DFT (r2SCAN) run on HfTiO4 in Cm, +3% biaxial strain in the (010) plane, other dimensions held finished: mean distance to the nearest neighbour = 1.924 Å, shortest distance from O to its first shell of neighbours = 1.749 Å, longest distance from O to its first shell of neighbours = 2.437 Å
DFT (LDA) run on ZrWSiN in R3m, no. 160, fixed ZrTaSiN cell finished: mean distance to the nearest neighbour = 2.273 Å, mean distance from the W site to its 3 nearest neighbours = 2.122 Å
DFT (PBEsol) run on ScMn4Al8 in I4/mmm, no. 139, under uniaxial strain of +1.5% in the [100] direction, other dimensions fixed finished: mean distance to the nearest neighbour = 2.549 Å, shortest distance from Al to its first shell of neighbours = 2.498 Å, longest distance from Al to its first shell of neighbours = 3.151 Å
DFT (PBE) run on MnZn4S5 in P3m1, +4.5% shear strain between [0001] and [1-100] finished: mean distance to the nearest neighbour = 2.363 Å, shortest distance from S to its first shell of neighbours = 2.357 Å, longest distance from S to its first shell of neighbours = 2.411 Å
DFT (PBEsol) run on SnS (stannous sulfide), isolated sheet finished: mean distance to the nearest neighbour = 2.556 Å, height between the outermost atoms = 2.845 Å, lattice constant a = 4.035 Å, lattice constant b = 4.086 Å, mean distance from the S site to its 5 nearest neighbours = 2.822 Å
DFT (LDA) run on ZnGeN2 in R3m, +1.6% biaxial strain in the (0001) plane, other dimensions held finished: mean distance to the nearest neighbour = 1.875 Å, shortest distance from Ge to its first shell of neighbours = 1.780 Å, longest distance from Ge to its first shell of neighbours = 1.979 Å
DFT (PBE) run on NiO (nickel monoxide), isolated sheet finished: mean distance to the nearest neighbour = 1.915 Å, height between the outermost atoms = 0.001 Å, lattice constant a = 2.709 Å, mean distance from the Ni site to its 4 nearest neighbours = 1.915 Å
DFT (LDA) run on Ti2CN in R-3m, +2.25% biaxial strain in the (0001) plane, other dimensions held finished: mean distance to the nearest neighbour = 2.139 Å, shortest distance from N to its first shell of neighbours = 2.143 Å, longest distance from N to its first shell of neighbours = 2.143 Å